Formula; Symmetry; System; Functional; Result
niobium dioxide (NbO2); P42/mnm, No. 136; with the lattice vectors of RuO2; LDA; "average nearest-neighbor distance 1.906 Å; average distance from the Nb site to its 6 nearest neighbors 1.945 Å"
CdSn2ZnO4; P4mm, No. 99; with the lattice vectors of MgSn2ZnO4; r²SCAN+rVV10; "average nearest-neighbor distance 2.116 Å; average distance from the Cd site to its 4 nearest neighbors 2.203 Å"
GeTiO4; P63mc, No. 186; with the lattice vectors of GeSiO4; r²SCAN; "average nearest-neighbor distance 1.640 Å; average distance from the Ti site to its 4 nearest neighbors 1.688 Å"
half-Heusler DyPtBi; -; under biaxial strain of +3.6% in the (001) plane, other dimensions fixed; PBEsol; "average nearest-neighbor distance 2.955 Å; shortest Dy–neighbor distance in the first coordination shell 2.955 Å; longest Dy bond length in the first coordination shell 2.955 Å"
Ge3Si; R-3m, No. 166; under biaxial strain of +3% in the (0001) plane, other dimensions fixed; PBEsol; "average nearest-neighbor distance 2.451 Å; shortest Ge–neighbor distance in the first coordination shell 2.426 Å; longest Ge bond length in the first coordination shell 2.493 Å"
Sr2HfTiO6; Amm2; +1.5% shear strain between [001] and [100]; r²SCAN; "average nearest-neighbor distance 2.090 Å; shortest Hf–neighbor distance in the first coordination shell 2.010 Å; longest Hf bond length in the first coordination shell 2.075 Å"
Bi2RuAlO6; P4/mmm, No. 123; with the lattice vectors of Bi2RuFeO6; PBEsol; "average nearest-neighbor distance 2.083 Å; average distance from the Al site to its 6 nearest neighbors 1.917 Å"
Mo2SSe2Te; P3m1, No. 156; shear strain of +6.75% between the [11-20] and [0001] directions; PBE+D3(BJ); "average nearest-neighbor distance 2.517 Å; shortest Te–neighbor distance in the first coordination shell 2.691 Å; longest Te bond length in the first coordination shell 2.701 Å"
ZrNbO4; P4/mmm, No. 123; shear strain of +3.38% between the [110] and [001] directions; PBEsol; "average nearest-neighbor distance 2.143 Å; shortest O–neighbor distance in the first coordination shell 2.138 Å; longest O bond length in the first coordination shell 2.544 Å"
Ti3Mo3C2N4; P-3m1, No. 164; shear strain of +1.2% between the [11-20] and [1-100] directions; r²SCAN; "average nearest-neighbor distance 2.158 Å; shortest N–neighbor distance in the first coordination shell 2.163 Å; longest N bond length in the first coordination shell 2.206 Å"
Zn5Se4Te; I-4m2; +2% biaxial strain in the (100) plane, other dimensions held; PBE; "average nearest-neighbor distance 2.539 Å; shortest Te–neighbor distance in the first coordination shell 2.657 Å; longest Te bond length in the first coordination shell 2.669 Å"
ZrTiS2Se2; Pm, No. 6; under biaxial strain of +2.4% in the (100) plane, other dimensions fixed; PBE+D3(BJ); "average nearest-neighbor distance 2.512 Å; shortest Se–neighbor distance in the first coordination shell 2.583 Å; longest Se bond length in the first coordination shell 2.700 Å"
SnSi3C4; P3m1, No. 156; under biaxial strain of +3% in the (0001) plane, other dimensions fixed; PBEsol; "average nearest-neighbor distance 1.927 Å; shortest Sn–neighbor distance in the first coordination shell 2.091 Å; longest Sn bond length in the first coordination shell 2.215 Å"
Hf3TiN4; R-3m; +3% biaxial strain in the (0001) plane, other dimensions held; PBEsol; "average nearest-neighbor distance 2.251 Å; shortest Ti–neighbor distance in the first coordination shell 2.228 Å; longest Ti bond length in the first coordination shell 2.228 Å"
SnSi3Ge4; I-42m, No. 121; shear strain of +1.2% between the [001] and [110] directions; PBEsol; "average nearest-neighbor distance 2.422 Å; shortest Sn–neighbor distance in the first coordination shell 2.599 Å; longest Sn bond length in the first coordination shell 2.610 Å"
AlGaO3; R3c, No. 161; under biaxial strain of +2% in the (11-20) plane, other dimensions fixed; PBEsol; "average nearest-neighbor distance 1.906 Å; shortest Ga–neighbor distance in the first coordination shell 1.929 Å; longest Ga bond length in the first coordination shell 2.134 Å"